Calculated properties

compound; symmetry; case; method; remark; ¹⁷⁷Hf isotropic hyperfine parameter a_iso [MHz]; ¹⁷⁷Hf anisotropic hyperfine parameter b (A∥ = a + 2b) [MHz]
monoclinic hafnium oxide; -; Ca substituting for Hf paired with Si substituting for Hf (CaHf–SiHf), charge -1, spin 1/2, about C1 symmetry, nucleus: Hf with 7 O at 2.05 to 2.23 Å, 3.1 Å from the atom with the most spin; PBEsol on HSE06 geometries; "this charge is never the stable one; the isotropic part lacks core polarization"; -8.37; -0.38
ordered Hf0.5Zr0.5O2; Pc; F substituting for O paired with La substituting for Zr (FO–LaZr), polar orthorhombic phase, Hf and Zr in alternate (001) planes, charge -1, spin 1/2, on the O site with 1 Hf and 2 Zr at a mean 2.11 Å, about C1 symmetry, nucleus: Hf with 7 O at 2.06 to 2.23 Å, 3.38 Å from the atom with the most spin; HSE06; "hardly checked against measurements for such a metal; this charge is never the stable one; the isotropic part lacks core polarization"; 25.2; -0.83